At the r²SCAN with HSE06 band edges level, Sr2CuGaO3S (P4/nmm) shows a p type limit above valence band of -0.36 eV and a n type limit below conduction band of 1.10 eV.